Within PBEsol (partly with r2SCAN force constants) + T-matrix and Boltzmann transport, Ga(C) in 4H-SiC (hexagonal C position in the 4H lattice, charge q = +1, 2 unpaired e⁻, free-carrier scattering omitted, defects at 1E20/cm3) (remark: the same calculation in r2SCAN missed its lab check on dopants that give free carriers; the defect's scattering is probably a little low; leaves out scattering by the defect's spin or reorientation; from a small supercell, whose images affect the defect strongly; sensitive to a small gap between the defect's levels) is found to have a lattice thermal conductivity at 300 K (perpendicular to c) of 128 W/(m K) and a lattice thermal conductivity at 300 K (along c) of 117 W/(m K).

Within r2SCAN + T-matrix and Boltzmann transport, Fe(Al) in wurtzite AlN (P6₃mc) (isotropic average, defect density 1e20 cm-3, +1 charge state, 4 unpaired spins, electron-phonon scattering not included) (remark: this method missed its lab check on dopants that give free carriers; the defect's scattering is probably a little low; leaves out scattering by the defect's spin or reorientation; sensitive to a small gap between the defect's levels) is found to have a lattice thermal conductivity at 300 K (with only the defect's force-constant change) of 190 W/(m K).

Within r2SCAN + T-matrix and Boltzmann transport, Hf on Ga's site in alpha-Ga2O3 (R-3c) (charge +1, no free-carrier scattering, 1e20 defects/cm³) (remark: this method missed its lab check on dopants that give free carriers; the defect's scattering is probably a little low) is found to have a lattice thermal conductivity at 300 K (perpendicular to c) of 13.5 W/(m K) and a lattice thermal conductivity at 300 K (along c) of 14.3 W/(m K).